First-principles data

According to r2SCAN on r2SCAN+rVV10 geometries, a C atom (bonded to 3 H and O; one of 4 alike) of intact adsorbed Ti(OMe)4 on bare Si(100), with buckled dimers (p(2×2)) (coverage 0.85 per nm²) has a Bader charge on C in the ground state of 0.53 e and a range of initial-state C 1s core-level shifts among like atoms (max − min) of 0.25 eV.
Experiment gives Ag (Fm-3m) a mean surface energy of 1.14 J/m² (crystal-vapour). According to LDA on rescaled PBEsol geometries, the cubic Ag(650) surface in Fm-3m (off-cut from (110), not reconstructed) (remark: not checked against measurements) has a surface formation energy of 1.4 J/m^2.
At the detailed balance with unit sticking on rev-vdW-DF2 level, CH3NH2 on the Si/Ti-terminated C54 TiSi2(131) surface (a < b < c setting) (remark: this method missed its lab check on binding energies) shows a log10(k_d/s⁻¹) for desorption at 200 °C of -0.2, a log10(k_d/s⁻¹) for desorption at 300 °C of 2.6 and a log10(k_d/s⁻¹) for desorption at 400 °C of 4.6.
At the transition-state theory with Eckart tunneling on r2SCAN-D4//ωB97X-D3(BJ) level, the gas-phase reaction SiCl(CH3)3 + C6H5OH → Si(CH3)3(OC6H5) + HCl (second reactant: a molecular model of a phenolic hydroxyl; surface modeled: an oxidised carbon mask, or a resist) (remark: not checked against measurements) shows a base-10 logarithm of the limiting high-pressure rate constant k_∞ in cm³ molecule⁻¹ s⁻¹ at 100 °C of -31.0, a base-10 logarithm of the limiting high-pressure rate constant k_∞ in cm³ molecule⁻¹ s⁻¹ at 200 °C of -27.8, a base-10 logarithm of the limiting high-pressure rate constant k_∞ in cm³ molecule⁻¹ s⁻¹ at 300 °C of -25.7 and a base-10 logarithm of the limiting high-pressure rate constant k_∞ in cm³ molecule⁻¹ s⁻¹ at 400 °C of -24.2.
At the HSE06 (partly with r2SCAN force constants) + T-matrix and Boltzmann transport level, Mn on a lattice site in cubic diamond (C) (1 × 10^20 defects per cm^3, each with charge +1 and 2 unpaired electrons, no phonon scattering by free carriers) (remark: the same calculation in r2SCAN missed its lab check on dopants that give free carriers; leaves out scattering by the defect's spin or reorientation; from a small supercell, whose images affect the defect strongly) shows a lattice thermal conductivity (T = 300 K, boundary mean free path Λ_b = 20 nm) of 64.0 W/m-K, a lattice thermal conductivity (T = 300 K, boundary mean free path Λ_b = 100 nm) of 174 W/m-K and a lattice thermal conductivity (T = 300 K, boundary mean free path Λ_b = 1000 nm) of 336 W/m-K.
According to BEEF-vdW on rev-vdW-DF2 geometries, an ordered monolayer of the phosphonic acid C12H27O3P (R-PO(OH)2 → RPO3* + H2, R = dodecyl) on pristine (110) facet of W (remark: this kind of calculation missed its lab check) has a surface density that minimises the energy per adsorbed molecule (3.54, 4.04 and 4.72 compared) of 4.04 molecules/nm².
According to r2SCAN+rVV10, O-vacancy defect near the interface between Si4O5N2 and Si(001) (0.3 Å into the amorphous Si4O5N2 from interface 1, total charge 0, reaction: Si-Si + HF → Si-F + H-Si) (remark: one path at one site in one model; not checked against measurements) has a transition-state energy relative to the isolated neutral site and gas-phase HF of 0.95 eV and a final-state energy, E_FS, with the bare neutral site and HF in the gas phase as the energy zero of -1.71 eV.
According to r²SCAN, cubic Ir in Fm-3m (under (111)[11-2] shear, all other stress components relaxed) (remark: not checked against measurements; in r2SCAN an instability sets in before the peak) has a critical engineering shear strain at the stress peak of 15 %.
According to r2SCAN-D4//ωB97X-D3(BJ), the gas-phase dissociation ZrCl4(SMe2) → ZrCl3(SMe2) + Cl (remark: not checked against measurements) has a BDE at 0 K of 4.75 eV.
According to r2SCAN+rVV10, a cubic-derived (Fm-3m) ZrO2 (111) film with 5 layers of metal ions and vacuum on both sides (at -1.5% biaxial strain, bare, held to its symmetry) (remark: not checked against measurements; keeps its phase only while its symmetry is held; the k-mesh can miss a band edge) has a depth of the bulk conduction band minimum below the mean vacuum level of the two faces of 3.41 eV.
At the ωB97X-D3(BJ) level, gaseous WH⁻ (quintet, anion of: tungsten monohydride) shows a Hirshfeld charge of the tungsten atom of -0.78 e, a Hirshfeld charge of the hydrogen atom of -0.22 e, a net Hirshfeld spin population at the W site of 3.98 and a net Hirshfeld spin population at the H site of 0.02.
According to LAK + Boltzmann transport with a constant mean free path, cubic intermetallic LuTl3 in Pm-3m (r2SCAN-relaxed structure) (remark: not checked against measurements) has a transverse ordinary magnetoresistance Δρ/ρ_0 (three-axis mean, B × mean free path = 100 T·nm) of 3.2 %, a transverse ordinary magnetoresistance Δρ/ρ_0 (three-axis mean, B × mean free path = 1000 T·nm) of 59 %, a longitudinal orbital magnetoresistance Δρ/ρ at Bℓ = 100 T nm, averaged over three axes of 1.8 % and a longitudinal orbital magnetoresistance Δρ/ρ at Bℓ = 1000 T nm, averaged over three axes of 31 %.
At the HSE06-D3(BJ)//r2SCAN+rVV10 level, the reaction O-H* + HfCp2Me2 → O-Hf(C5H5)Me2* + CpH (HfCp2Me2 = bis(cyclopentadienyl)dimethylhafnium) at a full inhibitor layer of acetylacetone (enol) (bound by Hacac + OH* → C5H7O2* + H2O; 3.3 per nm²) on amorphous HfO2 surface with an OH density of 6.7 nm⁻² (1.19 nm² supercell) (remark: not checked against measurements; from a constrained structure, not a true saddle; one patch of a glass that a learned potential made) shows a transition-state energy relative to the separated reactants of 3.51 eV, an E_a from the adsorbed state of 4.21 eV and a shift of the transition-state energy by the inhibitor, inhibited less uninhibited surface, each at its best site of 3.65 eV.
According to LAK on r2SCAN geometries, an O atom (bonded to 4 In at 2.07 to 2.36 Å) in In2O3 with an amorphous structure (pristine structure from quench run 2) (remark: such values missed their lab check; a learned potential made the glass) has a ¹⁷O quadrupolar coupling constant C_Q of 2.66 MHz.
At the transition-state theory on r2SCAN+rVV10 level, the ligand transfer F* + SiHCl(CH3)2 → Cl* + SiHF(CH3)2, which hands Cl to the added Zr atom (originally bonded to 6 F) on β-ZrF4(100) bearing one additional ZrF4 unit (1.54 nm² surface cell) (remark: this method missed its lab check on barriers; a lower path may exist) shows a log10 of the rate per empty site in s⁻¹ for gas-phase reactant at 1 Torr crossing the barrier at 150 °C of -0.9, a log10 of the rate per empty site in s⁻¹ for gas-phase reactant at 1 Torr crossing the barrier at 250 °C of -0.8, a log10 of the rate per empty site in s⁻¹ for gas-phase reactant at 1 Torr crossing the barrier at 350 °C of -0.7, a log10 of the first-order rate constant in s⁻¹ for reaction of the adsorbed reactant at 150 °C of 4.0, a log10 of the first-order rate constant in s⁻¹ for reaction of the adsorbed reactant at 250 °C of 5.5 and a log10 of the first-order rate constant in s⁻¹ for reaction of the adsorbed reactant at 350 °C of 6.5.
At the r2SCAN on r2SCAN+rVV10 geometries level, a surface Co atom (bonded to 9 Co, and to N of the adsorbate; 0.4 Å above the adsorbate-free surface's top heavy atom) beside intact adsorbed SiMe3(NMe2) on pristine cobalt (0001) substrate (adsorption density 1.19 nm⁻²) shows a Bader charge on Co in the ground state of 0.16 e, a Bader charge of Co with the core hole (hole charge included) of 0.05 e, a Co atomic spin moment (ground state) of 1.89 μ_B and a site-resolved Co spin moment after core-hole creation of 0.59 μ_B.
At the rev-vdW-DF2 level, CH3C-covered Al/Rh-terminated RhAl(110) (surface cell area 1.01 nm²) shows a work function at a coverage of 1.0 per nm² of 4.57 eV, an adsorbate Bader charge, averaged over the adlayer, at 1.0 adsorbates/nm² of -0.37 e, a work function at a coverage of 2.0 per nm² of 4.13 eV, an adsorbate Bader charge, averaged over the adlayer, at 2.0 adsorbates/nm² of -0.39 e, a work function at a coverage of 4.0 per nm² of 4.24 eV and an adsorbate Bader charge, averaged over the adlayer, at 4.0 adsorbates/nm² of -1.05 e.
At the DD-RSH-CAM level, Fe on Ba's site in rhombohedral BaTiO3 in R3m (remark: a further charge may be stable; this method missed its lab check) shows a maximum stable charge state, q_max of 2 e.
At the PBEsol on rescaled r2SCAN geometries level, a free-standing [001] nanowire (d = 0.76 nm) of orthorhombic PtSi (platinum silicide) in Pnma (18 atoms per unit cell, composition Pt9Si9) (remark: partly reconstructed from the ideal cut) shows a smeared DOS at E_F (Fermi level inside the gap) of 0.125 states/(eV atom).
According to rev-vdW-DF2, an adlayer of CuCp on Al-terminated θ-CuAl2(001) (surface cell area 1.46 nm²) (remark: not checked against measurements) has a ΔE_f per adsorbate at 0.7 nm^-2 vs. Cu(s), CH4(g), H2(g), mean of 5.38 eV, a ΔE_f per adsorbate at 1.4 nm^-2 vs. Cu(s), CH4(g), H2(g), mean of 5.37 eV, a ΔE_f per adsorbate at 2.1 nm^-2 vs. Cu(s), CH4(g), H2(g), mean of 5.34 eV, a ΔE_f per adsorbate at 2.7 nm^-2 vs. Cu(s), CH4(g), H2(g), mean of 5.33 eV, a ΔE_f per adsorbate at 3.4 nm^-2 vs. Cu(s), CH4(g), H2(g), mean of 5.46 eV and a ΔE_f per adsorbate at 4.1 nm^-2 vs. Cu(s), CH4(g), H2(g), mean of 5.58 eV.
At the r²SCAN level, a Ga atom (bonded to 4 O; 3.94 Å from the defect) at an O vacancy (charge 0; the missing O was bonded to 2 In and 1 Ga; nearest metals Ga at 1.5 Å, In at 1.8 Å, In at 2.4 Å, Zn at 3.2 Å and Zn at 3.2 Å) in non-crystalline InGaZnO4 formed by cooling at 3 kelvin per picosecond (remark: not checked against measurements; a learned potential made the glass; with the core hole its sign may differ) shows an initial-state ΔBE(Ga 1s) vs. the Ga mean in the defect-free film of -0.51 eV and a ΔE_B(Ga 1s, initial state) with respect to the same site in the defect-free cell of -0.01 eV.
According to r2SCAN+rVV10, a shorted metal-ferroelectric-metal structure of Pca2_1 Hf0.5Zr0.5O2(001) with W(110) as top and bottom electrodes (8 cation planes thick, ordered alloy, bcc W strained to fit the film, abrupt single-domain model, polarization counted from cubic fluorite, with 1/6 O added for each outermost cation at its top interface, polarized toward the top interface, planes counted from the interface that the polarization points away from) (remark: not checked against measurements) has a mean net Bader charge on the cations of cation layer 1 of 2.45 e, a mean net Bader charge on the cations of cation layer 2 of 2.67 e, a mean net Bader charge on the cations of cation layer 3 of 2.67 e, a mean net Bader charge on the cations of cation layer 4 of 2.67 e, a mean net Bader charge on the cations of cation layer 5 of 2.67 e and a mean net Bader charge on the cations of cation layer 6 of 2.67 e.
At the r2SCAN-D4//ωB97X-D3(BJ) level, the EI fragmentation SnH(NH2) + e⁻ → [NH2]⁺ + SnH + 2e⁻ (gas phase) (remark: not checked against measurements) shows a thermochemical threshold at 0 K of 14.16 eV.
According to HSE06 on r2SCAN+rVV10 geometries, Hf0.5Zr0.5O2:Ge (6.25 cat%) in the monoclinic P21/c phase (coherent with the (001) plane of the polar phase at 0% biaxial strain, in its own most stable orientation, one SQS supercell (Hf15Zr15Ge2O64)) (remark: not checked against measurements) has an energy relative to the polar orthorhombic Pca2_1 film of -34.4 meV per formula unit.
At the RPBE//rev-vdW-DF2 level, the bond-breaking step that turns adsorbed SiClN(CH3)2 into adsorbed SiN(CH3)2 plus chlorine adatom on Si/Ti-terminated Ti5Si3(0001) (remark: not checked against measurements; the program warned about an electronic state; its magnetic state may differ from rev-vdW-DF2's) shows a reaction energy relative to isolated adsorbed species, without coadsorbate interactions of -0.78 eV.
At the LAK level, AgAuCd2 in Fm-3m (r2SCAN structure) (remark: the lattice has imaginary phonons at 295 K in one or more functionals) shows an areal ballistic conductance for transport normal to the (001) plane of 0.773 ×10¹⁵ S/m², an areal ballistic conductance for transport normal to the (110) plane of 0.758 ×10¹⁵ S/m² and an areal ballistic conductance for transport normal to the (111) plane of 0.787 ×10¹⁵ S/m².
At the HSE06 on r2SCAN geometries level, an O atom (bonded to 1 In, 1 Ga and 2 Zn; 3.61 Å from the defect) at interstitial H (charge -1; as H on metal; nearest metals Zn at 1.8 Å, In at 1.9 Å, Ga at 2.9 Å, Zn at 3.1 Å and In at 3.1 Å) in amorphous InGaZnO_x (In/Ga/Zn molar ratio 3/2/1) (remark: such values missed their lab check; a learned potential made the glass; usually not the lowest form at this charge) shows a ¹⁷O quadrupolar coupling constant C_Q of -2.15 MHz.
At the HSE06-D3(BJ)//r2SCAN+rVV10 level, a full inhibitor layer of pyrrole (bound by pyrrole + OH* → C4H4N* + H2O) on amorphous Al2O3 surface with an OH density of 7.2 nm⁻² (1.11 nm² surface unit cell, packing density 2.7 molecules/nm²) (remark: r2SCAN+rVV10 missed its lab check on layers' densities and losses; one patch of a glass that a learned potential made; sensitive to the site; the slab has a lower form; this layer may not form) shows an average reaction energy per molecule of 0.04 eV and a reaction energy of putting back the most weakly held molecule of 0.07 eV.
At the r2SCAN+rVV10 level, the reaction AlHMe2 → AlMe2* + H* (dissociative adsorption) on bare Rh(111) (0.99 nm² cell) (remark: r2SCAN+rVV10's magnetism here may be an artefact; the saddle covers only a later part of the step) shows a ΔE_ZPE for the forward barrier, measured from the beginning of the path of -0.05 eV and a difference in zero-point energy between the transition state and the separated reactants of -0.01 eV.
According to LDA, B-doped wurtzite GaN with B on 4.17% of cation sites ((0001) monodomain film, in-plane biaxial strain -3%, a single quasi-random Ga46B2N48 configuration) (remark: the same calculation in r2SCAN+rVV10 missed its lab check) has an effective piezoelectric coefficient d33,f of a clamped film along the film normal of 0.95 pm/V.
At the r2SCAN + T-matrix and Boltzmann transport level, a Sb-on-In substitution in zinc blende InP (charge q = 0, n_def = 1×10²⁰ cm⁻³) (remark: this method missed its lab check) shows a lattice thermal conductivity (T = 300 K, boundary mean free path Λ_b = 20 nm) of 3.56 W/m-K, a lattice thermal conductivity (T = 300 K, boundary mean free path Λ_b = 100 nm) of 7.04 W/m-K and a lattice thermal conductivity (T = 300 K, boundary mean free path Λ_b = 1000 nm) of 11.3 W/m-K.
According to GGA-PBEsol, tetragonal (P42/nmc) HfO2 with Y on 12.5% of the cation sites and compensating vacancies on 3.12% of the O sites, with the dopants clustered on neighbouring sites (Hf28Y4O62 supercell, zero stress) (remark: not checked against measurements; the tetragonal cell is distorted, and is tetragonal only on average; the cell is held, and may deform if free) has a direction-averaged optical permittivity of 5.02.